Simulation summary

formula & system & functional & remark & shift of the defect formation energy on -1.5% hydrostatic volume change, q = +3, Fermi level pinned at the valence band maximum [meV] & shift of the defect formation energy on +1.5% hydrostatic volume change, q = +3, Fermi level pinned at the valence band maximum [meV] & strain-induced shift in formation energy under -2% in-plane biaxial strain on (001), q = +3, EF = E_VBM [meV] & strain-induced shift in formation energy under +2% in-plane biaxial strain on (001), q = +3, EF = E_VBM [meV] & formation enthalpy change of the defect in charge state +3 with uniaxial loading along [100] to -1% strain, preferred orientation, Fermi energy at the valence-band edge [meV] & formation enthalpy change of the defect in charge state +3 with uniaxial loading along [100] to +1% strain, preferred orientation, Fermi energy at the valence-band edge [meV] \\
\hline
zircon (ZrSiO4) & (N_{O} + Al_{Si}) complex, most favourable atomic arrangement for each defect charge & hybrid DFT (HSE06) & the supercell may bias an open shell's anisotropy; not checked against measurements & 170 & -178 & 355 & -361 & 64 & -111 \\